compound, system, theory, remark, "log10 of the equilibrium fractional coverage by the intact molecule, ignoring reactions (250 °C)"
clean Cu(111) surface, "tetraisopropoxohafnium adsorbed on a full inhibitor layer of acetic acid (bound by AcOH → C2H3O2* + ½ H2; 6.7 per nm²), less one molecule per cell,, supercell area 1.48 nm², p_gas = 10 Pa", transition-state theory on r2SCAN+rVV10, not checked against measurements; with estimated vibrations, -8.2
bare Ru(0001), "bis(cyclopentadienyl)dimethylhafnium adsorbed on a full inhibitor layer of butanethiol (bound by BuSH → C4H9S* + ½ H2; 5.7 per nm²), 1.57 nm² cell, gas at 10 Pa", transition-state theory on rev-vdW-DF2//r2SCAN+rVV10, not checked against measurements; with estimated vibrations, -10.1
amorphous MoO3 with 4.1 OH per nm² (a model of molybdenum's native oxide), "H2 adsorbed on a full inhibitor layer of 3-hexyne (bound by hexyne + H* → C6H11*; 2.7 per nm²), 1.46 nm² cell, gas at 10 Pa", transition-state theory on optB88-vdW//r2SCAN+rVV10, r2SCAN+rVV10 missed its lab check on layers' densities and losses; one patch of a glass that a learned potential made, -8.1
"bare NiSi(010), in the setting Pnma, whose b is the shortest axis", "MoF6 adsorbed, 1.13 nm² cell, gas at 10 Pa", transition-state theory on rev-vdW-DF2//r2SCAN+rVV10, "not checked against measurements; a lower, reacted state exists; the adsorbed molecule has a nearly broken bond; the slab has a lower form", 0.0
"Si0.5Ge0.5(100):OH,H with OH on Si and H on Ge in each dimer, alternating sides along the row", "HfCl4 adsorbed, supercell area 1.22 nm², p_gas = 10 Pa", transition-state theory on r2SCAN+rVV10, not checked against measurements; one random arrangement of the alloy, -2.4
TiN(100) (clean surface), "tricarbonyl(trimethylenemethane)ruthenium adsorbed on a full inhibitor layer of butanoic acid (bound by nPrCOOH → C4H7O2* + ½ H2; 5.6 per nm²), supercell area 1.78 nm², p_gas = 10 Pa", transition-state theory on optB88-vdW//r2SCAN+rVV10, not checked against measurements; its electronic state is in doubt; with estimated vibrations, -8.6
α-cristobalite SiO2(101) with 4.9 NH2 per nm², "MoOCl4 adsorbed, 1.63 nm² cell, gas at 10 Pa", transition-state theory on HSE06-D3(BJ)//r2SCAN+rVV10, "not checked against measurements; the slab has a lower form; the surface is metastable, as it has a lower form", -1.5
amorphous HfO2 with 6.7 OH/nm², "(dimethylamino)dimethyl(octyl)silane adsorbed, supercell area 2.39 nm², p_gas = 10 Pa", transition-state theory on optB88-vdW//r2SCAN+rVV10, not checked against measurements; includes a rearrangement of the surface; one patch of a glass that a learned potential made, 0.0
"disordered RuO2 layer on Ru(0001), with 3.8 OH per nm² (a model of ruthenium's native oxide), carrying the product of O-H* + RuO4 → O-RuO3(OH)*", "H2 adsorbed, supercell area 1.57 nm², p_gas = 10 Pa", transition-state theory on rev-vdW-DF2//r2SCAN+rVV10, not checked against measurements; its electronic state is in doubt; one patch of a glass that a learned potential made; the reference surface relaxed to a lower form, -10.9
amorphous Si3N4 surface with 4.3 NH2 nm⁻² and 4.3 NH nm⁻², "bis(cyclopentadienyl)dihydridomolybdenum adsorbed on a full inhibitor layer of acetic acid (bound by AcOH + NH2* → C2H3O2* + NH3; 4.3 per nm²), supercell area 1.16 nm², p_gas = 10 Pa", transition-state theory on r2SCAN+rVV10, not checked against measurements; one patch of a glass that a learned potential made; the slab has a lower form; with estimated vibrations, -5.9
clean Rh(111) surface, "HfCl4 adsorbed on a full inhibitor layer of butanethiol (bound by BuSH → C4H9S* + ½ H2; 7.0 per nm²), less one molecule per cell,, supercell area 0.99 nm², p_gas = 10 Pa", transition-state theory on r2SCAN+rVV10, not checked against measurements; r2SCAN+rVV10's magnetism here may be an artefact; the reference layer relaxed to a lower form; with estimated vibrations, -9.8
4H-SiC(0001):H (one Si–H bond per topmost Si), "bis(ethylbenzene)molybdenum adsorbed, supercell area 0.98 nm², p_gas = 10 Pa", transition-state theory on rev-vdW-DF2//r2SCAN+rVV10, not checked against measurements; a structure isn't fully relaxed; crowded by its periodic images; on the hexagonally stacked one of this polytype's two terraces, -7.5